First-principles data

PBE0-D3(BJ)//ωB97X-D3(BJ) gives the gas-phase ion-pair formation e⁻ + dioxane → C4H7O2⁺ (SMILES [CH]1COCCO1) + H⁻ + e⁻ (parent molecule: 1,4-dioxane) (remark: not checked against measurements) a thermochemical threshold at 0 K of 9.80 eV.
CCSD(T)//ωB97X-D3(BJ) gives the gas-phase ion-pair formation e⁻ + AlH(NMe3) → AlH⁻ + NMe3⁺ + e⁻ (remark: not checked against measurements) a thermochemical threshold at 0 K of 8.37 eV.
ωB97M-V//ωB97X-D3(BJ) gives the gas-phase ion-pair formation e⁻ + C2F5I → CF2ICF2⁺ + F⁻ + e⁻ (parent molecule: pentafluoroiodoethane) (remark: not checked against measurements) a thermochemical threshold at 0 K of 10.39 eV.
CCSD(T)//ωB97X-D3(BJ) gives the gas-phase electron-impact dissociative ionization e + SiF3(NH3) → SiF3⁺ + NH3 + 2e (remark: not checked against measurements) a thermochemical threshold at 0 K of 9.47 eV.
ωB97M-V//ωB97X-D3(BJ) gives the gas-phase reaction e + ZnCl2(NH3) → NH3⁺ + ZnCl2 + 2e (remark: not checked against measurements) a thermochemical threshold at 0 K of 10.96 eV.
r2SCAN-D4//ωB97X-D3(BJ) predicts that the gas-phase dissociative electron attachment e⁻ + GeCl(OEt) → Ge(OEt) + Cl⁻ (remark: not checked against measurements) has a thermochemical threshold at 0 K of 0.76 eV.
PBE0-D3(BJ)//ωB97X-D3(BJ) gives the gas-phase dissociative ionization e⁻ + InFCl2 → InCl2 + F⁺ + 2 e⁻ (remark: not checked against measurements) a thermochemical threshold at 0 K of 21.73 eV.
CCSD(T)//ωB97X-D3(BJ) predicts that the gas-phase ion-pair formation e⁻ + SiMe2I2 → SiMeI2⁺ + CH3⁻ + e⁻ (remark: not checked against measurements) has a thermochemical threshold at 0 K of 10.66 eV.
PBE0-D3(BJ)//ωB97X-D3(BJ) gives dissociative electron capture by gaseous SnCl3(OAc) to give SnCl2(OAc) + Cl⁻ (remark: not checked against measurements) a thermochemical threshold at 0 K of -0.08 eV.
PBE0-D3(BJ)//ωB97X-D3(BJ) predicts that the gas-phase ion-pair formation e⁻ + Zr(SH)2 → Zr(SH)⁺ + SH⁻ + e⁻ (remark: not checked against measurements; a ground state's spin is unsure) has a thermochemical threshold at 0 K of 8.29 eV.
ωB97M-V//ωB97X-D3(BJ) gives the gas-phase electron-impact dissociative ionization e + Pt(C2H4)(CO)2 → Pt(CO)2⁺ + C2H4 + 2e (remark: not checked against measurements; far from the other functionals) a thermochemical threshold at 0 K of 9.84 eV.
PBE0-D3(BJ)//ωB97X-D3(BJ) gives the gas-phase dissociative electron attachment e⁻ + CaMe2 → CaMe⁻ + CH3 (remark: not checked against measurements) a thermochemical threshold at 0 K of 1.16 eV.